Calculated properties

With r2SCAN ΔSCF, we obtain for the V_Hf-Nb_Hf complex in monoclinic hafnia (charge -3, atom: O with 1 Nb at 1.85 Å and 1 Hf at 2.02 Å, 1.9 Å from the defect) (remark: such values missed their lab check) an O 1s BE shift referenced to the same crystallographic site in the pristine host of -0.76 eV, an O 1s BE shift referenced to the mean over O sites in the pristine host of -1.00 eV, an O 1s BE shift due to initial-state effects, relative to the same lattice site in the pristine bulk of -0.39 eV and a core-hole screening component of the oxygen 1s XPS chemical shift vs. the same crystallographic site in the defect-free crystal of -0.37 eV.
With r2SCAN ΔSCF on r2SCAN+rVV10 geometries, we obtain for an O atom (in C5H13InNO; bonded to H and In, and to Zn of the surface; accepting an H bond from O) of the adsorbed product of the step O-InMe(dmp)* + H2O → O-In(OH)(dmp)* + CH4 (earlier: InMe2(dmp) binds at O-H and loses Me as CH4; dmp = 3-dimethylaminopropyl) on hydroxyl-terminated wurtzite ZnO(0001) with bridging OH at a surface density of 5.6 nm⁻² (surface concentration Γ = 0.92 nm⁻²) (remark: not checked against measurements; the slab has an unscreened polarization field; the product may have lower forms) an oxygen 1s core-electron binding energy shift (ΔCEBE) from O bonded to 2 H in gaseous H₂O of -5.83 eV, an initial-state part of BE(O 1s) − BE(1s of O bonded to 2 H in H₂O gas) of -2.22 eV and a final-state term of ΔBE(O 1s) vs. gas-phase H₂O (reference O bonded to 2 H) of -3.61 eV.
Calculations on an O atom (neighbours Zn at 1.89 Å (which has 4 O), Zn at 1.89 Å (4 O), In at 2.02 Å (5 O)) in amorphous 1:3:6 indium-gallium-zinc oxide (quenched sample no. 7, free of defects, convolved with a 1 eV broadening function, energies calibrated on the observed peak of ZnO) with r2SCAN with half a core hole (remark: such values missed their lab check; a learned potential made the glass) yield an O K-edge onset energy (σ = 0.25 Mb) of 531.53 eV, an absorption-weighted mean photon energy ⟨E⟩ at the O K edge from 528 to 548 eV of 538.79 eV, an E_peak (O K-edge XAS, peak 1 of 2) of 537.0 eV and an O K-edge absorption peak energy (2nd of 2 peaks) of 540.1 eV.
With CCSD(T)//ωB97X-D3(BJ), we obtain for the gas-phase EI fragmentation pathway TaCl₃Br₂ + e⁻ → TaCl₃Br + Br⁺ + 2e⁻ (remark: not checked against measurements) a 0 K thermochemical limit for the reaction of 14.57 eV.
Calculations on C on Si's site next to interstitial H in 3C-SiC (space group F-43m) (3C polytype, charge 0, spin 1/2, about C3v symmetry, nucleus: Si with 4 C at 1.88 to 1.90 Å, 2.63 Å from the atom with the most spin, mean of 3 alike) with HSE06 yield a Voronoi atomic spin population ρ of 0.031 electrons, an integrated s spin density inside the atomic PAW sphere of 0.005 electrons, a N_p↑ − N_p↓ in the atom's PAW sphere of 0.006 electrons and a d-orbital spin population in the atom's PAW sphere of 0.007 electrons.
With r²SCAN, we obtain for a free-standing 0.57 nm diameter [111] nanowire of OsAl (space group Pm3̄m) (wire stoichiometry Al₅Os₅, 10 atoms in the 1D unit cell, temperature 300 K, axial current flow) (remark: not checked against measurements; partly reconstructed from the ideal cut; magnetic here, unlike the bulk, perhaps spuriously; functionals differ widely on its moments) a ballistic Landauer conductance of 2.01 G₀, a ballistic conductance per unit area of 0.600 ×10¹⁵ S/m², an area-normalized ballistic conductance relative to bulk of 0.435, a σ/σ_bulk (same constant τ) of 0.234 and a majority-spin fraction of the ballistic conductance of 50 %.
Calculations on an O atom (bonded to 2 In, 1 Ga and 1 Zn; 2.64 Å from the defect) at an O vacancy (charge +2; the missing O was bonded to 1 In and 2 Ga; nearest metals In at 2.3 Å, Ga at 2.3 Å, Ga at 2.4 Å, In at 2.9 Å and In at 3.4 Å) in amorphous 3:2:1 indium-gallium-zinc oxide with HSE06 on r2SCAN geometries (remark: such values missed their lab check; a learned potential made the glass; includes a lasting rearrangement of the glass) yield a NQCC C_Q for ¹⁷O of -3.32 MHz.
Calculations on the Ga_Zr-Cl_O complex in baddeleyite (zirconium dioxide) (charge state -2, at the O site coordinated by 3 Zr at 2.05–2.16 Å) with r²SCAN yield a Bader charge of one O atom 2.2 Å from the defect center of -1.30 e, a Bader charge of one O atom 2.5 Å from the defect center of -1.32 e, a Bader charge of one Zr atom 2.6 Å from the defect center of 2.54 e, a Bader charge of one O atom 2.9 Å from the defect center of -1.35 e, a Bader charge of one O atom 3.0 Å from the defect center of -1.31 e and a Bader charge of one O atom 3.1 Å from the defect center of -1.25 e.